Computed values

TM predicts that a (100) film of Ta2WB2 (thickness: approx. 12 Å, indexing: ordered cell, substitution: Mo for outermost Ta) has a work function of 4.6 eV.
r2SCAN predicts that a (010)-oriented surface of ZrIrGa2 in Cmcm (slab thickness = 9.7 Å) has a work function of 3.9 eV.
PBEsol predicts that a (001)-oriented surface of ordered PbS0.5Te0.5 in C2/m (slab thickness = 7.2 Å) has a work function of 4.0 eV.
BEEF-vdW predicts that a (110)-oriented surface of Ir2CoZn in P4mm (slab thickness = 3.8 Å) has a work function of 5.1 eV.
PBEsol gives a (100)-oriented surface of CaAg3In in I4mm (slab thickness = 4.1 Å) a work function of 3.6 eV.
r2SCAN predicts that a (100)-oriented surface of Y2Ge5 in Pmmn (slab thickness = 9.7 Å) has a work function of 4.0 eV.
r2SCAN+D3(BJ)-ATM predicts that a (10-10)-oriented surface of TaAgS2 in P6_3/mmc (slab thickness = 11.4 Å) has a work function of 4.3 eV.
r2SCAN gives a (110)-oriented surface of ordered Mg0.8Zn0.2Cu in P4/mmm (slab thickness = 6.5 Å) a work function of 4.1 eV.
HSE06 predicts that a (101)-oriented surface of PtAu in P4/nmm (slab thickness = 10.6 Å) has a work function of 5.3 eV.
HSE06 predicts that a (110)-oriented surface of HfTaW2Si2 in Fmm2 (slab thickness = 6.5 Å) has a work function of 4.1 eV.
LDA predicts that a (100) film of TiIrAu (thickness: approx. 13 Å, indexing: ordered cell, substitution: Ag for outermost Au) has a work function of 4.6 eV.
r2SCAN predicts that a (11-20)-oriented surface of Mo2CoNi2Si4 in P-3m1 (slab thickness = 3.8 Å) has a work function of 4.7 eV.